First-principles data

alpha-Al2O3, Si incorporated on the Al sublattice, net spin 1 μB at charge 0 and 0 μB at charge -1, in a metastable form at charge -1 by HSE06 (remark: one charge is never the lowest (negative U)) → charge-state transition level (0/-) referenced to the VBM 6.86 eV, charge-state transition level (0/-) under the CBM 1.26 eV
monoclinic HfO2, complex formed by interstitial H and Ta incorporated on the Hf sublattice, net spin 0 μB at charge 0 and 1 μB at charge -1 by r2SCAN (remark: this method missed its lab check) → charge-state transition level (0/-) referenced to the VBM 4.25 eV, charge-state transition level (0/-) under the CBM 0.33 eV